First-principles data

| crystal | space group | functional | calculated band gap [eV] |
|---|---|---|---|
| Sr2IrNbO6 | C2/m | GW (G0W0 from r2SCAN) | 2.69 |
| CsAcO$_{2}$ | P6$_{3}$/mmc, No. 194 | HSE06 hybrid DFT | 4.18 |
| Na$_{7}$PaS$_{6}$ | R3, No. 146 | HSE06 hybrid DFT | 3.35 |
| SrYAlS4 | P21/m | HSE06 hybrid DFT | 2.66 |
| Cs$_{2}$ZnV$_{3}$F$_{12}$ | R$\bar{3}$m, No. 166 | HSE06 hybrid DFT | 0.00 |
| FrTiTe2 | C2/c | HSE06 hybrid DFT | 1.87 |
| AgPdF6 | Cc | HSE06 hybrid DFT | 2.38 |
| CaAgTeF | P4/nmm | HSE06 hybrid DFT | 2.17 |
| K$_{2}$PuI$_{4}$Br$_{2}$ | C2/m, No. 12 | HSE06 hybrid DFT | 1.45 |
| LiBiSnCl$_{6}$ | P$\bar{3}$1c, No. 163 | HSE06 hybrid DFT | 3.34 |
| ZnMn$_{2}$O$_{6}$ | P$\bar{3}$1m, No. 162 | HSE06 hybrid DFT | 0.00 |
| In$_{2}$Se$_{5}$ | I4/m, No. 87 | HSE06 hybrid DFT | 1.94 |